Simulation summary

(101)-oriented alpha-cristobalite SiO₂ with 4.9 Q3 Si-OH surface sites per nm², band of the Si-O stretch of OH bonded to Si (mixed with the bend of OH bonded to Si; motion of the slab's own bonds; the lower in wavenumber of 2 such; 3 modes per cell) at the reacting site before the step Al-O-H* + HfCl4 → Al-O-HfCl3* + HCl (earlier: AlMe3 monomer binds at O-H and loses Me as CH4, then H2O replaces the grafted group's Me with OH, releasing CH4 (twice)), 1.6 nm² cell
functional: r2SCAN+rVV10
remark: such values missed their lab check in r2SCAN+rVV10
position of the band's lowest-lying mode in the harmonic approximation: 899 1/cm
highest harmonic frequency in the band: 929 1/cm
harmonic frequency ω seen with the IR field perpendicular to the surface plane: 920 1/cm
harmonic frequency for in-plane polarization: 913 1/cm

Si(100)-(2×1), with one H on each dimer atom, band of the O-C stretch of CH3 bonded to O (mixed with the Si-O stretch of O bonded to C and Si; 2 modes per cell) at the reacting site after the step Si-H* + SiPh(OMe)3 → Si-SiPh(OMe)2* + MeOH, 1.2 nm² cell
functional: r2SCAN+rVV10
remark: the product may have lower forms
position of the band's lowest-lying mode in the harmonic approximation: 1082 1/cm
highest harmonic frequency in the band: 1100 1/cm
harmonic frequency ω seen with the IR field perpendicular to the surface plane: 1082 1/cm
harmonic frequency for in-plane polarization: 1093 1/cm